First-principles data

- I-Cu2WS4 (I-42m): vdW-DF3-opt1 energy of formation -0.54 eV/atom
- AuPd2Zn (P4/mmm): HSE06 (remark: doubtful: it relaxed to a cell whose proportions differ from the given one's by over 8%) energy of formation -0.46 eV/atom
- Sc3NbO (Pm-3m): LDA energy of formation -1.30 eV/atom
- MgRh2Al (P4/mmm): LAK (remark: doubtful: it includes the strain energy of another functional's geometry) energy of formation -0.87 eV/atom
- Mg2Zn3O5 (R3m): PBEsol energy of formation -1.93 eV/atom
- Pd7Co (Fm-3m): MACE-MPA-0 (machine-learned potential) energy of formation 0.03 eV/atom
- MgSc2Sn (P4/mmm): PBEsol energy of formation -0.47 eV/atom
- Hf2SSe3 (P-1): rVV10 energy of formation -1.37 eV/atom
- GeSi9 (R3m): PET-MAD-S 1.6 (machine-learned potential) energy of formation 0.00 eV/atom
- Cd4SSeTe2 (Cm): HSE06 energy of formation -0.65 eV/atom
- Sc3RuRh2 (P-3m1): optB88-vdW (remark: doubtful: it includes the strain energy of another functional's geometry) energy of formation -0.96 eV/atom
- Ti4ZrV3C4 (R3m): SG4 energy of formation -0.57 eV/atom
- WIr2Rh (Cmcm): HSE06 energy of formation -0.40 eV/atom
- Ge8SSe3Te4 (R-3m): r²SCAN energy of formation -0.05 eV/atom
- Rb2PbSb2 (Ibam): PET-OMat-S (machine-learned potential) energy of formation -0.25 eV/atom
- La2YSc (Pmmm): PBEsol (remark: doubtful: it relaxed to a cell whose proportions differ from the given one's by over 8%) energy of formation 0.04 eV/atom
- Zr2GaSb3 (P-4m2): HSE06 (remark: doubtful: it includes the strain energy of another functional's geometry) energy of formation -0.70 eV/atom
- PtS2O8 (C2/m): optB88-vdW (remark: doubtful: it includes the strain energy of another functional's geometry) energy of formation -1.07 eV/atom
- HfNbV2C4 (Cmmm): PET-MAD-S 1.6 (machine-learned potential) energy of formation -0.65 eV/atom
- Ta2Nb2CN (Imm2): r2SCAN+SOC energy of formation -0.70 eV/atom
- Ga5P2As2Sb (R3m): PET-MAD-S 1.6 (machine-learned potential) energy of formation -0.39 eV/atom
- RbLi2BN2 (I4/mmm): r²SCAN energy of formation -0.85 eV/atom
- CsIrTe2 (P-3m1): RPA@r2SCAN energy of formation -0.63 eV/atom
- MgZn3S2Te2 (Pm): vdW-DF3-opt1 (remark: doubtful: it includes the strain energy of another functional's geometry) energy of formation -0.69 eV/atom
- Y3Ir2Zn (P4/mmm): PBEsol energy of formation -0.64 eV/atom
- SnPbC2Si8 (P1): HSE06 energy of formation 0.36 eV/atom
- Hf2ZnN (R-3m): optB88-vdW energy of formation -1.08 eV/atom
- C2CdN2S2 (P21/c): HSE06+D3(BJ) energy of formation 0.13 eV/atom; vs observed: C2CdN2S2 (phase not stated): formation enthalpy 12.43 kcal/mol, or 0.077 eV/atom (298 K)
- YTiB4 (Pmmm), superlattice, 1/1 stacking: PET-OMat-S (machine-learned potential) energy of formation -0.72 eV/atom
- GaAl2P2As (I-4m2): PBEsol energy of formation -0.46 eV/atom
- LiBrF2 (P63/mmc): LDA (remark: doubtful: it includes the strain energy of another functional's geometry) energy of formation -1.92 eV/atom
- In4AlSbP4 (Imm2): PET-OMAD-S (machine-learned potential) energy of formation -0.21 eV/atom